First-principles data

NaMn2Ge2 (space group I4/mmm, #139)
functional: r²SCAN, by a search for non-collinear orders
total magnetization from a noncollinear calculation: 0.00 μB per formula unit

Fe3Co2Ir3 (space group P4/mmm, #123)
functional: r²SCAN, by a search for non-collinear orders
total magnetization from a noncollinear calculation: 13.18 μB per formula unit